Simulation summary

Compound; Symmetry; Functional; Remark; Alloy formation enthalpy from the Immm parent compounds SrRu2Ga5 and CaRu2Ga5 [meV/atom]
monoclinic SrCaRu4Ga10; C2/m; r²SCAN; doubtful: the cell and its end members may not have kept one structure; -7.581